Calculated properties

With r2SCAN+rVV10, we obtain for a surface Ru atom (bonded to 9 Ru, and to C of the adsorbate; 1.2 Å below the adsorbate-free surface's top heavy atom) beside intact adsorbed Pt(MeCp)Me3 on O(2×2)/Ru(0001) surface with hcp-site O at 1/4 ML coverage (surface coverage 0.99 nm⁻²) (remark: partly dissociated, with a bond stretched by over 18%) a d_min(Ru–Ru) of 2.59 angstrom, a maximum bond distance r_max(Ru–Ru) of 2.72 angstrom and a d(Ru–C_ads) of 2.21 angstrom.